bare W(110) versus amorphous Si3N4 with 4.3 NH2 and 4.3 NH per nm², initial uptake of Mo(CO)6 after the inhibitor thiophene (100 Pa; a full layer wherever it stays), precursor at 10 Pa by transition-state theory on rev-vdW-DF2//r2SCAN+rVV10 (no better than guessing on published processes) (remark: this method missed its lab check on sticking probabilities; first steps on ideal surfaces, not a film's selectivity; one patch of a glass that a learned potential made; the slab has a lower form; this approach missed its lab check on selectivity; uptake on W(110) is rough) → log10 of the W(110)/Si3N4 uptake rate ratio at 150 °C 3.2, log10 of the W(110)/Si3N4 uptake rate ratio at 250 °C 2.2, log10 of the W(110)/Si3N4 uptake rate ratio at 350 °C 1.6